| crystal | symmetry | case | method | remark | change in defect formation energy at -1.5% volumetric strain under hydrostatic deformation, charge state -1, Fermi level at the VBM [meV] | change in defect formation energy at +1.5% volumetric strain under hydrostatic deformation, charge state -1, Fermi level at the VBM [meV] | change in defect formation energy at -2% biaxial strain in the (001) plane for charge state -1, with the Fermi level at the VBM [meV] | change in defect formation energy at +2% biaxial strain in the (001) plane for charge state -1, with the Fermi level at the VBM [meV] | change in defect formation energy at -1% strain under uniaxial stress along [100], charge state -1, Fermi level at the VBM [meV] | change in defect formation energy at +1% strain under uniaxial stress along [100], charge state -1, Fermi level at the VBM [meV] |
|---|---|---|---|---|---|---|---|---|---|---|
| monoclinic hafnia | P2$_1$/c | technetium dopant on a hafnium site, lowest-energy configuration for each charge state | hybrid DFT (HSE06) | the supercell may bias an open shell's anisotropy; not checked against measurements | 30 | -8 | -2 | 13 | 53 | -52 |